Calculated properties

C11b tungsten disilicide(0 0 1) slab, d_slab = 15.7 Å by SevenNet-l3i5 (machine-learned potential) -> surface energy 1.82 J/m²
HfTiSi2(1 1 0) slab [Pmc2_1, #26], d_slab = 9.0 Å by r²SCAN+SOC (remark: doubtful: it includes the strain energy of another functional's geometry) -> surface energy 2.19 J/m²
vacancy-ordered double perovskite cesium tin(IV) iodide(1 1 1) slab, d_slab = 13.9 Å by DFT-PBE -> surface energy 0.04 J/m²
Ni3Sn4(0 0 1) slab [C2/m, #12], d_slab = 10.0 Å by DFT-PBEsol -> surface energy 1.08 J/m²
CoNiB2(0 1 0) slab [Amm2, #38], d_slab = 5.8 Å by PET-OMat-S (machine-learned potential) -> surface energy 2.73 J/m²
In3GaN4 [Cm], (010) surface, 8.6 Å film by WC (remark: doubtful: it includes the strain energy of another functional's geometry) -> surface energy 1.42 J/m²
In4AlP5(11-20) slab [R3m, #160], d_slab = 8.3 Å by PET-OMat-S (machine-learned potential) -> surface energy 0.59 J/m²
NaTaO3 (sodium tantalate) [Cmcm, #63], (1 0 0) facet, d_slab = 14.4 Å by CHGNet 0.3.0 (machine-learned potential) -> surface energy 0.28 J/m²
B4 magnesium selenide(10-10) slab, d_slab = 14.6 Å by PET-MAD-S 1.6 (machine-learned potential) -> surface energy 0.50 J/m²
Pb3SeTe2(11-20) slab [P-3m1, #164], d_slab = 4.6 Å by DFT-PBE -> surface energy 0.17 J/m²
Ga3AlN3P(0 1 0) slab [Cm, #8], d_slab = 6.7 Å by DFT-PBEsol -> surface energy 0.92 J/m²
CdHgSe2(11-20) slab [P3m1, #156], d_slab = 4.3 Å by DFT-PBE (remark: doubtful: it includes the strain energy of another functional's geometry) -> surface energy 0.22 J/m²
CsCl-type ruthenium aluminide(1 1 0) slab, d_slab = 12.6 Å by revPBE (remark: doubtful: it includes the strain energy of another functional's geometry) -> surface energy 2.10 J/m²
TiNiGe2(1 0 0) slab [Pmn2_1, #31], d_slab = 5.8 Å by DFT (LDA) (remark: doubtful: it includes the strain energy of another functional's geometry) -> surface energy 1.50 J/m²
Ca2N (dicalcium nitride) [R-3m, #166], (11-20) facet, d_slab = 7.1 Å by DFT-r2SCAN -> surface energy 0.88 J/m²
B2 PdCu(1 1 0) slab, d_slab = 8.5 Å by DFT-r2SCAN (remark: doubtful: it includes the strain energy of another functional's geometry) -> surface energy 1.60 J/m²